| Formula | Symmetry | Case | Theory | Remark | Result |
|---|---|---|---|---|---|
| the reaction CH3NCCH* → CH3N* + CHC* on Sc/Si-terminated ScSi(010) (axes c < a < b) | - | - | harmonic transition-state theory on r2SCAN+rVV10//rev-vdW-DF2 | the same calculation in rev-vdW-DF2 missed its lab check on barriers | log10 of the forward rate constant in s⁻¹ (200 °C) -1.7; log10 of the forward rate constant in s⁻¹ (300 °C) 0.9; log10 of the forward rate constant in s⁻¹ (400 °C) 2.7; log10 of the backward rate constant in s⁻¹ (300 °C, per site at unit coverages) 7.6 |
| wurtzite GaN | - | F substitutional on N neighboring a Mg substitutional on Ga, charge 0, spin 1/2, about C1 symmetry, nucleus: N with 4 Ga at 1.94 to 1.96 Å, 1.96 Å from the atom with the most spin | r2SCAN on HSE06 geometries | this charge is never the stable one; in a test radical the isotropic part was over 25% off the all-electron value | isotropic ¹⁴N hyperfine coupling a 28.4 MHz; axial ¹⁴N hyperfine coupling b (A∥ = a + 2b) 3.00 MHz |
| β-Si3N4(0001) surface bearing 6.0 NH2 and 6.0 NH per nm², with 0.7 HF per nm² adsorbed | - | removal of one surface atom as NH3(g), lateral cell area of 1.50 nm² | r2SCAN+rVV10 | not checked against measurements; an upper bound | removal energy (at the easiest site found, with any ligands taken from the surface) 0.26 eV |
| surface step Si3H8* + Br* → SiH3SiH2SiH2* + HBr* on the Si/Ti-terminated (131) surface of C54 TiSi2, indexed with a < b < c | - | - | harmonic transition-state theory on rev-vdW-DF2 | this method missed its lab check on barriers; a bond is so stretched that an adsorbate may be little more than its pieces; the saddle has no imaginary mode on a rigid slab; close to its periodic image, so may depend on the cell's size | log10 of the backward rate constant in s⁻¹ (300 °C, per site at unit coverages) 2.7 |
| bare Co(0001) | - | surface Co atom (bonded to 9 Co, and to Si of the adsorbate; level with the adsorbate-free surface's top heavy atom; one of 3 alike) beside the adsorbed product of the step SiHMe3 → SiMe3* + H*, coverage 1.19 per nm² | RPBE ΔSCF on r2SCAN+rVV10 geometries | its lab check passed, but had no case like this; its calibration, in a metal, may not carry over; the product may have lower forms; about the mean of a spin-split line | core-level Co 2p3/2 binding energy (from the Fermi level, calibrated to one measured line) 778.17 eV |
| MgAl2O4 spinel | Fd-3m | Ni substitutional on Mg | r²SCAN | this charge state isn't settled | distance from the Ni atom to its nearest neighbour, O (charge -1) 1.97 Å; displacement of the Ni atom from the lattice site (charge -1) 0.13 Å |
| vapor-phase protolysis ZnCl2 + (CH3)2NNH2 -> Zn(CH3N(CH3)NH)Cl + HCl | - | - | collision-limit rate theory on ωB97M-V//ωB97X-D3(BJ) | this method missed its lab check on rates; no saddle was found, and the real rate may be far lower | log10 of an upper bound on the reaction probability per collision (100 °C, high-pressure limit) -14.8; log10 of an upper bound on the reaction probability per collision (200 °C, high-pressure limit) -11.7; log10 of an upper bound on the reaction probability per collision (300 °C, high-pressure limit) -9.7; log10 of an upper bound on the reaction probability per collision (400 °C, high-pressure limit) -8.3 |
| N2H4 on Rh(211) with 1.7 preadsorbed MeCp ligands per nm² | - | simulation cell of 1.78 nm² in the surface plane | rev-vdW-DF2 | this method missed its lab check on clean surfaces; the layer has a lower arrangement that the search missed | adsorption energy (negative if bound) -1.52 eV |
| baddeleyite-type HfO2 | - | In substitutional on Hf neighboring a Si substitutional on Hf, charge 0, spin 1/2, about C1 symmetry, nucleus: In with 6 O at 2.09 to 2.32 Å, part of the defect, 2.95 Å from the atom with the most spin | HSE06 | a lower, rearranged state exists; the isotropic part lacks core polarization | principal ¹¹⁵In hyperfine value (smallest in size) -10.0 MHz; principal ¹¹⁵In hyperfine value (middle in size) -12.9 MHz; principal ¹¹⁵In hyperfine value (largest in size) -13.4 MHz |
| ordered Ga0.25Al0.75P | P-43m | K interstitial defect, ordered phase of the alloy | r²SCAN | - | distance from the K atom to its nearest neighbour, Al (charge +1) 2.63 Å |
| bare Ir(111) | - | ordered monolayer of the carboxylic acid C7H6O2 (R-COOH → RCOO* + ½ H2, R = phenyl), 3.93 molecules per nm², 2 per cell | optB88-vdW on rev-vdW-DF2 geometries | not checked against measurements; a thicker slab probably binds a little more strongly | reaction energy per molecule (from the uncoated surface and the gas, negative if favourable) -1.31 eV |
| reaction MoCp2Cl2* → MoCpCl2* + (Cp)* on Mo(110) precovered with 9.1 NH per nm² | - | simulation cell of 1.75 nm² in the surface plane | harmonic transition-state theory on r2SCAN+rVV10//rev-vdW-DF2 | the same calculation in rev-vdW-DF2 missed its lab check on clean surfaces' barriers; the layer has a lower arrangement that the search missed; the layer rearranges into a higher form than its reference, and a lower one may exist; any barrier to entering the layer is left out; only an estimate, as no saddle converged; may be too fast, as any rise to the separated fragments isn't counted | log10 of the reaction probability per collision from the gas (300 °C, if the layer doesn't block it) 0.0 |
| W(110), with half a layer of O in threefold hollows (2×1) | - | reaction H2S → SH* + H* (dissociative adsorption), 1.13 nm² cell | RPBE//r2SCAN+rVV10 | not checked against measurements | adsorption energy before reaction (negative if bound) -0.08 eV; reaction energy (from the separated reactants to the product) -1.10 eV; reaction energy (from the separated reactants to the product, at the best site found) -1.17 eV |
| a-SiO2 surface at a coverage of 4.1 OH/nm² | - | band of the O-H stretch of OH bonded to Si (one mode per cell) at the reacting site before the step O-H* + O-Hf(OH)3* → (O)2Hf(OH)2* + H2O (earlier: HfCl4 binds at O-H and loses Cl as HCl, then H2O replaces the grafted group's Cl with OH, releasing HCl (three times)), lateral cell size 1.5 nm² | rev-vdW-DF2 | not checked against measurements; one small patch, and a learned potential made the glass | infrared intensity (per cell, field normal to the surface) 18 km/mol |
| a 4-atom Ta cluster on monolayer MoTe2 | - | lowest form found, unreacted with the surface | rev-vdW-DF2 | the same calculation in r2SCAN+rVV10 missed its lab check; rests on an intact structure that is metastable against reacting with the surface | binding energy per atom against isolated adatoms (positive if bound) 2.81 eV; energy to detach one atom as an isolated adatom 4.15 eV |
| the first transition state in the aqueous cleavage of the Si-Si bond of SiH-Si at a corner of a ten-atom cage cut from silicon and capped with H, as on a (111) face (a cluster model of silicon) by OH⁻ | - | 3 further explicit waters, etchant at 1 mol/L, associative path; at this point: Si-O forms | ωB97M-V/SMD//B3LYP-D4 | - | Si-Si Wiberg bond order (bond to the leaving group) 0.99; intrinsic atomic orbital charge on the central Si 0.16 e; intrinsic atomic orbital charge on the leaving Si 0.24 e; Si-O Wiberg bond order (forming bond) 0.11 |